Calculated properties

1. LiH2OCl (#51), Br-for-Cl substitution (BrCl), 1 in 8: DFT-PBEsol substitution energy E_sub 0.40 eV
2. RbZn2BO3Br2 (#155), Se-for-Br substitution (SeBr), 1 in 8: r2SCAN+D4 substitution energy E_sub 2.92 eV